V2N (P-31m), bound B–vacancy pair, with the vacancy on the V site,, B at a site neighboring 1 N by r2SCAN (remark: not checked against measurements; the lowest interstitial has a host atom off its site, which may take a high barrier to reach; in the undisturbed crystal it would dissolve less, bind to vacancies more strongly and perhaps move faster) -> binding energy of interstitial boron to the vacancy excluding ZPE (positive for attraction) 0.28 eV, Eb of interstitial B to the vacancy (with ZPE, Eb > 0 for attraction) 0.31 eV
IrO2 (P42/mnm), B trapped at a vacancy of O, B next to 3 O, host Ir displaced off the lattice sites by RPBE on rescaled r²SCAN geometries (remark: not checked against measurements) -> binding energy of interstitial boron to the vacancy excluding ZPE (positive for attraction) 0.79 eV, trapping energy of interstitial boron at the vacancy (positive if trapping is favourable, including r2SCAN zero-point energy) 0.80 eV
Al3Nb (I4/mmm), bound B–vacancy pair, with the vacancy on the Al site,, energetically preferred site on the aluminum sublattice, boron adjacent to 4 Nb and 8 Al by r²SCAN+rVV10 on rescaled r²SCAN geometries (remark: not checked against measurements) -> binding energy of interstitial boron to the vacancy excluding ZPE (positive for attraction) 2.26 eV, trapping energy of interstitial boron at the vacancy (positive if trapping is favourable, including r2SCAN zero-point energy) 2.35 eV